DFT results

Crystal; Symmetry; Functional; Result
orthorhombic RhTaTe4; No. 31; r2SCAN+rVV10; "average Bader charge of Rh -0.29 e; average Bader charge of Ta 1.40 e; average Bader charge of Te -0.28 e"
rhombohedral La8As4PS3; No. 166; r2SCAN+rVV10; "average Bader charge of La 1.65 e; average Bader charge of As -1.74 e; average Bader charge of P -1.81 e; average Bader charge of S -1.48 e"
YPdPtAl; P-3m1; DFT (r2SCAN); "average Bader charge of Y 1.80 e; average Bader charge of Pd -1.51 e; average Bader charge of Pt -1.96 e; average Bader charge of Al 1.67 e"
cubic Ru3W; No. 221; DFT (r2SCAN); "average Bader charge of W 0.92 e; average Bader charge of Ru -0.31 e"
tetragonal CuPdYSi2; No. 119; DFT (r2SCAN); "average Bader charge of Y 1.74 e; average Bader charge of Pd -0.99 e; average Bader charge of Cu -0.20 e; average Bader charge of Si -0.27 e"
CaMg3Ni; Cmmm; DFT (r2SCAN); "average Bader charge of Ca 1.27 e; average Bader charge of Mg 0.75 e; average Bader charge of Ni -3.52 e"
tetragonal Al3Fe4Mo; No. 123; DFT (r2SCAN); "average Bader charge of Mo 0.02 e; average Bader charge of Fe -1.07 e; average Bader charge of Al 1.42 e"
Ba2RhSbO6; Fm-3m; DFT (r2SCAN); "average Bader charge of Ba 1.59 e; average Bader charge of Rh 1.43 e; average Bader charge of Sb 3.07 e; average Bader charge of O -1.28 e"
tetragonal CrMo4Nb5; No. 123; DFT (r2SCAN); "average Bader charge of Nb 0.53 e; average Bader charge of Mo -0.59 e; average Bader charge of Cr -0.29 e"
tetragonal Sn2ZnAgCa; No. 119; DFT (r2SCAN); "average Bader charge of Ca 1.43 e; average Bader charge of Ag -0.40 e; average Bader charge of Zn 0.07 e; average Bader charge of Sn -0.55 e"
monoclinic CoMg2Y2; No. 15; DFT (r2SCAN); "average Bader charge of Y 1.04 e; average Bader charge of Mg 0.44 e; average Bader charge of Co -2.96 e"
RbInBr2; P4/mmm; r2SCAN+rVV10; "average Bader charge of Rb 0.83 e; average Bader charge of In 0.71 e; average Bader charge of Br -0.77 e"
cubic PtPdLaCa; No. 216; DFT (r2SCAN); "average Bader charge of Ca 1.35 e; average Bader charge of La 1.49 e; average Bader charge of Pd -1.20 e; average Bader charge of Pt -1.64 e"
monoclinic NpMnTlS4; No. 11; DFT (r2SCAN); "average Bader charge of Tl 0.70 e; average Bader charge of Mn 1.18 e; average Bader charge of Np 1.97 e; average Bader charge of S -0.96 e"
monoclinic VF4; No. 14; r2SCAN+U+rVV10; "average Bader charge of V 2.44 e; average Bader charge of F -0.61 e"
Y5Sc; Cm; DFT (r2SCAN); "average Bader charge of Y 0.17 e; average Bader charge of Sc -0.36 e"
Ni3CrSe4; P-43m; DFT (r2SCAN); "average Bader charge of Ni 0.35 e; average Bader charge of Cr 1.02 e; average Bader charge of Se -0.52 e"
Cr2NiIr; P4/mmm; DFT (r2SCAN); "average Bader charge of Cr 0.79 e; average Bader charge of Ni -0.33 e; average Bader charge of Ir -1.24 e"
orthorhombic W3NbTa4; No. 47; DFT (r2SCAN); "average Bader charge of Ta 0.53 e; average Bader charge of Nb 0.25 e; average Bader charge of W -0.78 e"
monoclinic SnCsICl2; No. 11; r2SCAN+rVV10; "average Bader charge of Cs 0.86 e; average Bader charge of Sn 1.12 e; average Bader charge of I -0.59 e; average Bader charge of Cl -0.70 e"
orthorhombic Sn2CoCa; No. 63; DFT (r2SCAN); "average Bader charge of Ca 1.35 e; average Bader charge of Co -0.63 e; average Bader charge of Sn -0.36 e"
tetragonal Ga3Pd4La2Sb; No. 115; DFT (r2SCAN); "average Bader charge of La 1.62 e; average Bader charge of Pd -0.90 e; average Bader charge of Ga 0.16 e; average Bader charge of Sb -0.12 e"
MgHf2Zr6; P-6m2; DFT (r2SCAN); "average Bader charge of Mg 1.07 e; average Bader charge of Hf -0.15 e; average Bader charge of Zr -0.06 e"
rhombohedral Bi3Au8Ca; No. 160; DFT (r2SCAN); "average Bader charge of Ca 1.49 e; average Bader charge of Au -0.34 e; average Bader charge of Bi 0.42 e"